Calculated properties

formula; space group; functional; remark; mixing enthalpy with respect to Pnma BiSCl and Pnma BiSeCl [meV/atom]
Bi4SeS3Cl4; Pm; DFT (LDA); doubtful: it includes the strain energy of another functional's geometry; 2.714
orthorhombic Bi₂SeSCl₂; Pmc2₁, no. 26; PW91; doubtful: it includes the strain energy of another functional's geometry; 2.540